First-principles data

Within r2SCAN + SOC, monoclinic Nb<sub>2</sub>NiS<sub>4</sub>Se<sub>2</sub> in C2/m, No. 12 (remark: The undoped crystal's own electrons and holes change the coefficient by 10 μV/K or more up to 10²¹ per cm³ at 300 K, up to 10²¹ at 600 K and up to 10²¹ at 900 K, and the second set's often at heavier doping and lower temperature too. Those values, of which some even have their sign reversed, hang on the overlap, and on giving electrons and holes the same relaxation time. r2SCAN can close a real gap. HSE06 gives these bands no gap) is found to have a Seebeck coefficient S (undoped, DOS scattering, 300 K) of -17 μV K⁻¹, a Seebeck coefficient S (undoped, DOS scattering, 600 K) of -23 μV K⁻¹ and a Seebeck coefficient S (undoped, DOS scattering, 900 K) of -19 μV K⁻¹.
Within r²SCAN, cubic Ge<sub>6</sub>Rh<sub>7</sub>Zr<sub>4</sub> in Im-3m, No. 229 is found to have a plasma energy ħω_p of 2.1 eV, a root mean square electron velocity on the Fermi surface of 0.29 ×10⁶ m/s, a logarithmic moment ω<sub>ln</sub> of the Eliashberg function of 17 meV, a ħω̄_2 of 19 meV, an EPC constant λ × second moment of the phonon energy ⟨ω²⟩ of 130 meV² and a phonon energy at 50% of the integrated e-ph coupling strength λ of 18 meV.
Within HSE, tetragonal IK<sub>3</sub>O<sub>5</sub> in P4/nmm, No. 129 is found to have an optical dielectric constant of 2.54, a refr. index of 1.59, a birefringence of 0.074, a sub-gap reflectivity R of 0.053 and an electronic polarizability of 12.8 Å³ per formula unit.
Within HSE06 + SOC, zincblende gallium monoarsenide is found to have an intrinsic σ/τ at 900 K of 0.0017 ×10¹⁸ per Ω m s.
Within r2SCAN and r2SCAN+rVV10, cubic CdMg<sub>3</sub>Te<sub>4</sub> in P-43m, No. 215 is found to have a largest linear electro-optic coefficient of 3.02 pm/V, a largest product of the cubed refractive index and the Pockels coefficient of 38.8 pm/V, a maximum n³r/ε with ε along the applied field of 4.90 pm/V and a refr. index of 2.343.
Mobile electrons in orthorhombic Se<sub>4</sub>SnSr<sub>3</sub> in Pmm2, No. 25 was studied in HSE06 + SOC, where its Seebeck coefficient (1e+18 cm⁻³ doping, 300 K) equals -382 μV K⁻¹, its Seebeck coefficient (1e+19 cm⁻³ doping, 300 K) equals -188 μV K⁻¹ and its Seebeck coefficient (1e+20 cm⁻³ doping, 300 K) equals -41 μV K⁻¹.
Within HSE06 + SOC, electrons in Bi2O2S in I4/mmm is found to have a (S²σ/τ)_max at T = 300 K of 3.6 ×10¹⁰ W/(m K² s), a (S²σ/τ)_max at T = 600 K of 13 ×10¹⁰ W/(m K² s) and a (S²σ/τ)_max at T = 900 K of 26 ×10¹⁰ W/(m K² s).
Within r2SCAN+U, tetragonal Cl<sub>2</sub>LaO<sub>2</sub>U in P4mm, No. 99 (at 600 K) is found to have a third- to second-order force ratio F<sub>3</sub>/F<sub>2</sub> in percent at classical thermal displacements of 20, a percentage contribution of four-phonon processes to the scattering of heat-carrying phonons of 14 and a wave-like tunneling share of κ<sub>L</sub> in percent of 15.
Within r2SCAN+U, cubic dicesium uranium hexabromide in Fm-3m, No. 225 is found to have a mean force-constant self-term for Cs of 13 N/m, a mean force-constant self-term for U of 220 N/m and a mean force-constant self-term for Br of 50 N/m.
Within r²SCAN, TlVO2(SO4)·3H2O in P21 is found to have an electron Fröhlich parameter α<sub>e</sub> of 12.6, a hole–LO-phonon Fröhlich coupling α<sub>h</sub> of 12.9 and a mean energy of the longitudinal polar phonons of 41 meV.
Mobile electrons in tetragonal BeTe<sub>4</sub>Zn<sub>3</sub> in I-42m, No. 121 was studied in r2SCAN + SOC, where its Seebeck coefficient (1e+18 cm⁻³ doping, 900 K) equals -686 μV K⁻¹, its Seebeck coefficient (1e+19 cm⁻³ doping, 900 K) equals -489 μV K⁻¹, its Seebeck coefficient (1e+20 cm⁻³ doping, 900 K) equals -300 μV K⁻¹ and its Seebeck coefficient (1e+21 cm⁻³ doping, 900 K) equals -143 μV K⁻¹.
Within r²SCAN, orthorhombic BaCa<sub>2</sub>S<sub>4</sub>Zn in Cmcm, No. 63 is found to have a Δa/a (%) per 1% ΔV/V of 0.29, a Δb/b (%) per 1% ΔV/V of 0.31 and a percentage change in lattice constant c for a volume change of 1% of 0.40.
orthorhombic SiSe2 in Ibam (at 300 K) was studied in r2SCAN+rVV10, where its median group velocity of heat-carrying phonons along the direction of lowest thermal conductivity equals 1.1 km/s and its median relaxation time τ of the heat carriers in the most thermally resistive direction equals 7.9 ps.
Within r2SCAN + SOC, rhombohedral K<sub>4</sub>P<sub>2</sub>Zn in R-3m, No. 166 (remark: The undoped crystal's own electrons and holes change the coefficient by 10 μV/K or more up to 10¹⁸ per cm³ at 900 K, and the second set's often at heavier doping and lower temperature too. Those values hang on the gap, and on giving electrons and holes the same relaxation time. r2SCAN usually makes a gap too narrow. HSE06 gives these bands a gap of 1.69 eV) is found to have an intrinsic Seebeck coefficient along the a axis at 900 K of -652 μV K⁻¹ and a S<sub>c</sub> (undoped, 900 K) of -758 μV K⁻¹.
AlB2-type hafnium diboride was studied in r2SCAN + SOC (remark: The undoped crystal's own electrons and holes change the coefficient by 10 μV/K or more up to 10²¹ per cm³ at 300 K, up to 10²¹ at 600 K and up to 10²¹ at 900 K, and the second set's often at heavier doping and lower temperature too. Those values, of which some even have their sign reversed, hang on the overlap, and on giving electrons and holes the same relaxation time. r2SCAN can close a real gap. HSE06 gives these bands no gap), where its intrinsic σ/τ at 300 K equals 440 ×10¹⁸ per Ω m s, its intrinsic σ/τ at 600 K equals 440 ×10¹⁸ per Ω m s and its intrinsic σ/τ at 900 K equals 430 ×10¹⁸ per Ω m s.
Within r²SCAN, cubic AlCoMn<sub>2</sub> in F-43m, No. 216 is found to have a total magnetic moment per atom of 0.49 Bohr magnetons per atom. As measured, it has a saturation moment per atom of 0.5 μB (inverse Heusler).